1. amorphous InGaZnO4 (cooled at 270 K/ps), O vacancy holding one H (charge 0; as H on metal; the missing O was bonded to 2 In, 1 Ga and 1 Zn; nearest metals Ga at 1.8 Å, Zn at 2.0 Å, In at 2.3 Å, In at 3.6 Å and In at 3.7 Å): HSE06 on r²SCAN geometries (remark: not checked against measurements; a learned potential made the glass; this form is never the stable one in HSE06) second-moment width √M2 of the full In, Ga and H ESR hyperfine envelope 680.9 mT, RMS field spread σB of the whole In, Ga and H EPR hyperfine pattern about its center of gravity (largest single-nucleus contribution excluded) 12.6 mT, PR_spin (fraction of cell, ≈170 atoms) 0.025
2. non-crystalline In–Ga–Zn oxide with [In]:[Ga]:[Zn] = 1:4:1, O vacancy with one H 3.7 Å away (charge 0; as H on metal; the missing O was bonded to 3 Ga; the metals nearest to the vacant site are Ga at 1.5 Å, Zn at 2.1 Å, Ga at 2.6 Å, Ga at 3.1 Å and In at 4.0 Å): LAK on r²SCAN geometries (remark: not checked against measurements; a learned potential made the glass; this form is never the stable one in HSE06) second-moment width √M2 of the full In, Ga and H ESR hyperfine envelope 49.9 mT, RMS field spread σB of the whole In, Ga and H EPR hyperfine pattern about its center of gravity (largest single-nucleus contribution excluded) 5.7 mT, PR_spin (fraction of cell, ≈170 atoms) 0.039
3. indium gallium oxide (amorphous, 3 In per 1 Ga), O vacancy holding one H (charge 0; with one electron trapped on metals): HSE06 on r²SCAN geometries (remark: not checked against measurements; a learned potential made the glass; such forms are almost never the stable ones; some sites may ionize in a larger cell) average overall EPR linewidth (standard deviation) from In, Ga and H hyperfine interactions for 6 sites 349.1 mT, minimum standard deviation of the full EPR spectrum due to In, Ga and H hyperfine coupling among 6 sites 72.8 mT, maximum standard deviation of the full EPR spectrum due to In, Ga and H hyperfine coupling among 6 sites 718.5 mT, site-to-site scatter (1σ, 6 sites) in the standard deviation of the entire EPR pattern arising from In, Ga and H hyperfine interactions 244.9 mT
4. amorphous In-Ga-Zn oxide (In:Ga:Zn = 1:1:4), O vacancy holding one H (charge 0; as H on metal; the missing O was bonded to 1 In and 2 Zn; nearest metals Zn at 1.6 Å, In at 2.1 Å, In at 2.5 Å, Ga at 3.0 Å and Zn at 3.0 Å): LAK on r²SCAN geometries (remark: not checked against measurements; a learned potential made the glass; this form is never the stable one in HSE06) second-moment width √M2 of the full In, Ga and H ESR hyperfine envelope 780.2 mT, RMS field spread σB of the whole In, Ga and H EPR hyperfine pattern about its center of gravity (largest single-nucleus contribution excluded) 3.1 mT, PR_spin (fraction of cell, ≈160 atoms) 0.026
5. gallium zinc oxide (amorphous, 1 Ga per 2 Zn), O vacancy holding one H (charge 0; as H on metal; the missing O was bonded to 1 Ga and 2 Zn; nearest metals Zn at 1.7 Å, Ga at 1.9 Å, Zn at 2.3 Å, Zn at 3.2 Å and Zn at 3.4 Å): r2SCAN meta-GGA (remark: not checked against measurements; a learned potential made the glass; it may ionize in a larger cell; this form is never the stable one in HSE06) second-moment width √M2 of the full In, Ga and H ESR hyperfine envelope 80.2 mT, RMS field spread σB of the whole In, Ga and H EPR hyperfine pattern about its center of gravity (largest single-nucleus contribution excluded) 3.0 mT, PR_spin (fraction of cell, ≈160 atoms) 0.039
6. amorphous In-Ga oxide (In:Ga = 1:2), O vacancy (charge +1; the missing O was bonded to 1 In and 2 Ga; nearest metals Ga at 1.6 Å, In at 1.8 Å, Ga at 2.6 Å, Ga at 3.3 Å and In at 3.4 Å): r2SCAN meta-GGA (remark: not checked against measurements; a learned potential made the glass; this form is never the stable one in HSE06) second-moment width √M2 of the full In, Ga and H ESR hyperfine envelope 130.7 mT, RMS field spread σB of the whole In, Ga and H EPR hyperfine pattern about its center of gravity (largest single-nucleus contribution excluded) 58.3 mT, PR_spin (fraction of cell, ≈180 atoms) 0.044
7. non-crystalline In–Ga–Zn oxide with [In]:[Ga]:[Zn] = 2:3:1, O vacancy with one H 2.3 Å away (charge 0; as H on metal; the missing O was bonded to 2 In and 1 Ga; the metals nearest to the vacant site are Ga at 1.7 Å, In at 1.8 Å, In at 2.5 Å, Ga at 2.9 Å and Zn at 3.1 Å): HSE06 on r²SCAN geometries (remark: not checked against measurements; a learned potential made the glass; this form is never the stable one in HSE06) second-moment width √M2 of the full In, Ga and H ESR hyperfine envelope 150.5 mT, RMS field spread σB of the whole In, Ga and H EPR hyperfine pattern about its center of gravity (largest single-nucleus contribution excluded) 49.5 mT, PR_spin (fraction of cell, ≈170 atoms) 0.055
8. gallium zinc oxide (amorphous, 1 Ga per 5 Zn), O vacancy holding one H (charge 0; with one electron trapped on metals): r2SCAN meta-GGA (remark: not checked against measurements; a learned potential made the glass; such forms are almost never the stable ones; most sites may ionize in a larger cell; some sites aren't minima in HSE06) average overall EPR linewidth (standard deviation) from In, Ga and H hyperfine interactions for 25 sites 39.8 mT, minimum standard deviation of the full EPR spectrum due to In, Ga and H hyperfine coupling among 25 sites 0.7 mT, maximum standard deviation of the full EPR spectrum due to In, Ga and H hyperfine coupling among 25 sites 134.6 mT, site-to-site scatter (1σ, 25 sites) in the standard deviation of the entire EPR pattern arising from In, Ga and H hyperfine interactions 42.1 mT
9. non-crystalline In–Ga–Zn oxide with [In]:[Ga]:[Zn] = 5:1:6, O vacancy holding one H (charge 0; with one electron trapped on metals): LAK on r²SCAN geometries (remark: not checked against measurements; a learned potential made the glass; such forms are almost never the stable ones; most sites may ionize in a larger cell; some sites aren't minima in HSE06; some sites have a separate and much higher structure than the next lower charge's) average overall EPR linewidth (standard deviation) from In, Ga and H hyperfine interactions for 14 sites 289.9 mT, minimum standard deviation of the full EPR spectrum due to In, Ga and H hyperfine coupling among 14 sites 17.2 mT, maximum standard deviation of the full EPR spectrum due to In, Ga and H hyperfine coupling among 14 sites 794.4 mT, site-to-site scatter (1σ, 14 sites) in the standard deviation of the entire EPR pattern arising from In, Ga and H hyperfine interactions 226.3 mT
10. amorphous In-Zn oxide (In:Zn = 2:1), O vacancy holding one H (charge 0; as H on metal; the missing O was bonded to 3 In; nearest metals In at 1.8 Å, In at 2.3 Å, In at 2.3 Å, Zn at 3.1 Å and In at 3.5 Å): r2SCAN meta-GGA (remark: not checked against measurements; a learned potential made the glass; it may ionize in a larger cell; this form is never the stable one in HSE06) second-moment width √M2 of the full In, Ga and H ESR hyperfine envelope 253.4 mT, RMS field spread σB of the whole In, Ga and H EPR hyperfine pattern about its center of gravity (largest single-nucleus contribution excluded) 87.9 mT, PR_spin (fraction of cell, ≈170 atoms) 0.066
11. gallium zinc oxide (amorphous, 5 Ga per 1 Zn), interstitial H (charge 0; with a neutral H atom or a hole on O): HSE06 on r²SCAN geometries (remark: not checked against measurements; a learned potential made the glass; such forms are almost never the stable ones) average overall EPR linewidth (standard deviation) from In, Ga and H hyperfine interactions for 6 sites 21.4 mT, minimum standard deviation of the full EPR spectrum due to In, Ga and H hyperfine coupling among 6 sites 20.3 mT, maximum standard deviation of the full EPR spectrum due to In, Ga and H hyperfine coupling among 6 sites 22.7 mT, site-to-site scatter (1σ, 6 sites) in the standard deviation of the entire EPR pattern arising from In, Ga and H hyperfine interactions 0.9 mT
12. gallium zinc oxide (amorphous, 1 Ga per 1 Zn), O vacancy (charge +1): LAK on r²SCAN geometries (remark: not checked against measurements; a learned potential made the glass; such forms are almost never the stable ones; some sites may ionize in a larger cell; some sites aren't minima in HSE06) average overall EPR linewidth (standard deviation) from In, Ga and H hyperfine interactions for 37 sites 67.5 mT, minimum standard deviation of the full EPR spectrum due to In, Ga and H hyperfine coupling among 37 sites 2.1 mT, maximum standard deviation of the full EPR spectrum due to In, Ga and H hyperfine coupling among 37 sites 175.2 mT, site-to-site scatter (1σ, 37 sites) in the standard deviation of the entire EPR pattern arising from In, Ga and H hyperfine interactions 44.5 mT